DFT results

Calculations on hexagonal SrSi2 in P63/mmc, hexagonal with PET-OMat-S (machine-learned potential) yield a bulk elastic modulus of 52 GPa. In experiments on SrSi2 (SrSi2 type, P4332), the bulk modulus is 50.3 GPa.
Calculations on trigonal WVC2 in P31m, trigonal with HSE yield a bulk elastic modulus of 315 GPa.
Calculations on cubic GaB3N4 in P-43m, cubic with GGA-PBEsol yield a bulk elastic modulus of 316 GPa.
Calculations on Cs2TeN2 in R-3m with LDA yield a bulk elastic modulus of 16 GPa.